{"formula": "non-crystalline In–Ga–Zn oxide with [In]:[Ga]:[Zn] = 2:3:1", "case": "O atom (bonded to 3 Ga; to 3 Ga and 1 Zn without the defect; 3.39 Å from the defect) at interstitial H (charge -1; as a hydroxyl; nearest metals In at 2.6 Å, Ga at 2.6 Å, In at 2.7 Å, Ga at 2.8 Å and In at 2.8 Å)", "xc": "r2SCAN", "remark": "not checked against measurements; a learned potential made the glass; metals trap two of the electrons, and in HSE06 such forms are almost never as stable as charge +1; includes a lasting rearrangement of the glass; without the cell's charged background, about 0.2 eV higher per unit of positive charge; with the core hole its sign may differ", "initial-state O 1s binding-energy shift (relative to its element's mean in the defect-free film) [eV]": 0.36, "initial-state O 1s binding-energy shift (relative to the same atom without the defect) [eV]": 0.05}